Crystal	Space group	Case	Method	Remark	Mo-As bond length (4 nearest As atoms) [angstrom]	Longitudinal force constant ΦL(Mo–As) for the 4 As atoms nearest to Mo [eV/Å²]
zincblende gallium(III) arsenide	-	point defect Mo(Ga), charge -1	hybrid DFT (HSE06)	from a small supercell, whose images affect the defect strongly	2.44	9.6
cubic boron monoarsenide	F-43m, cubic	point defect Mo(B), charge -1	DFT (r2SCAN)	-	2.32	16.9